Na2NBr (space group P-6m2) | r²SCAN | D(E) averaged from about 0.2 eV below to about 0.2 eV above E_F 0.307 states/eV per atom